DFT results

We ran transition-state theory on HSE06-D3(BJ)//r2SCAN+rVV10 on the reaction N-H* + Hf(NEtMe)4 → N-Hf(NEtMe)3* + HNEtMe (Hf(NEtMe)4 = tetrakis(ethylmethylamido)hafnium) at a full inhibitor layer of acetic acid (bound by AcOH + NH2* → C2H3O2* + NH3; 4.3 per nm²), less one molecule per cell, on amorphous Si<sub>3</sub>N<sub>4</sub> with 4.3×10¹⁴ cm⁻² NH<sub>2</sub> and 4.3×10¹⁴ cm⁻² NH (1.16 nm² cell, gas at 10 Pa) (remark: not checked against measurements; crowded by its periodic images; its edge-sharing tetrahedra may be unusually reactive; one patch of a glass that a learned potential made; the slab has a lower form; with estimated vibrations) and found that its Arrhenius activation energy of the reaction from the adsorbed state at 250 °C is 1.38 eV and its log10 of the rate constant from the adsorbed state in s⁻¹ at 250 °C is -0.2.